According to r2SCAN, CsCu2F7 [C2/c, #15] has an occupation n_5p per Cs atom of 6.0, a mean energy of the filled cesium 5p states measured from the valence band edge of -4.10 eV, an occupation n_3d per Cu atom of 8.8, a mean energy of the filled copper 3d states measured from the valence band edge of -2.43 eV, an occupation n_2p per F atom of 5.6 and a mean energy of the filled fluorine 2p states measured from the valence band edge of -2.48 eV.
According to r2SCAN, Sr2P2S6 [P21/c, #14] has an occupation n_3p per P atom of 2.9, an occupation n_3p per S atom of 4.8 and a mean energy of the filled sulfur 3p states measured from the valence band edge of -1.91 eV.
According to r2SCAN, CaAu6Sn2 [P4/mmm, #123] has an occupation n_5d per Au atom of 9.7, a mean energy of the filled gold 5d states measured from the Fermi level of -4.54 eV, an occupation n_5s per Sn atom of 1.5, a mean energy of the filled tin 5s states measured from the Fermi level of -8.21 eV, an occupation n_5p per Sn atom of 3.2 and a mean energy of the filled tin 5p states measured from the Fermi level of -3.61 eV.
At the r2SCAN level, Co2NiSi2 [P4/mbm, #127] shows an occupation n_3d per Co atom of 8.1, a mean energy of the filled cobalt 3d states measured from the Fermi level of -2.21 eV, an occupation n_3d per Ni atom of 8.9, a mean energy of the filled nickel 3d states measured from the Fermi level of -1.69 eV, an occupation n_3p per Si atom of 2.9 and a mean energy of the filled silicon 3p states measured from the Fermi level of -5.15 eV.
According to r2SCAN, Y6Au5Sn [Cmmm] has an occupation n_4d per Y atom of 2.1, a mean energy of the filled yttrium 4d states measured from the Fermi level of -2.66 eV, an occupation n_5d per Au atom of 9.6, a mean energy of the filled gold 5d states measured from the Fermi level of -5.04 eV, an occupation n_5s per Sn atom of 1.4 and a mean energy of the filled tin 5s states measured from the Fermi level of -7.84 eV.
At the r2SCAN+rVV10 level, La3RuBi [Pm] shows an occupation n_5d per La atom of 2.1, a mean energy of the filled lanthanum 5d states measured from the Fermi level of -2.05 eV, an occupation n_4f per La atom of 0.2, a mean energy of the filled lanthanum 4f states measured from the Fermi level of -1.81 eV, an occupation n_4d per Ru atom of 7.3 and a mean energy of the filled ruthenium 4d states measured from the Fermi level of -2.50 eV.
According to r2SCAN+rVV10, C14H13N5O2S [P-1, #2] has an occupation n_2p per C atom of 2.7, a mean energy of the filled carbon 2p states measured from the valence band edge of -5.14 eV, an occupation n_1s per H atom of 0.7, a mean energy of the filled hydrogen 1s states measured from the valence band edge of -5.53 eV, an occupation n_2p per O atom of 4.4 and a mean energy of the filled oxygen 2p states measured from the valence band edge of -4.04 eV.
At the r2SCAN level, SrCu2Ge2 [P4/nmm, #129] shows an occupation n_3d per Cu atom of 9.7, a mean energy of the filled copper 3d states measured from the Fermi level of -3.31 eV, an occupation n_4s per Ge atom of 1.6, a mean energy of the filled germanium 4s states measured from the Fermi level of -8.43 eV, an occupation n_4p per Ge atom of 3.4 and a mean energy of the filled germanium 4p states measured from the Fermi level of -2.77 eV.
According to r2SCAN, GdAl2Si2 [P-3m1] has an occupation n_3p per Si atom of 3.1 and a mean energy of the filled silicon 3p states measured from the Fermi level of -3.49 eV.
According to r2SCAN+U+rVV10, Ti(HPO3)2 [P-3, #147] has an occupation n_2p per O atom of 5.0 and a mean energy of the filled oxygen 2p states measured from the valence band edge of -2.54 eV.
According to r2SCAN, MnPt2O6 [P-31m, #162] has an occupation n_3d per Mn atom of 4.9, a mean energy of the filled manganese 3d states measured from the valence band edge of -3.77 eV, an occupation n_5d per Pt atom of 7.6, a mean energy of the filled platinum 5d states measured from the valence band edge of -4.20 eV, an occupation n_2p per O atom of 4.9 and a mean energy of the filled oxygen 2p states measured from the valence band edge of -4.20 eV.
According to r2SCAN, La5Pb3 [P63/mcm, #193] has an occupation n_5d per La atom of 2.0, a mean energy of the filled lanthanum 5d states measured from the Fermi level of -1.33 eV, an occupation n_4f per La atom of 0.1, a mean energy of the filled lanthanum 4f states measured from the Fermi level of -1.03 eV, an occupation n_6s per Pb atom of 1.5 and a mean energy of the filled lead 6s states measured from the Fermi level of -8.27 eV.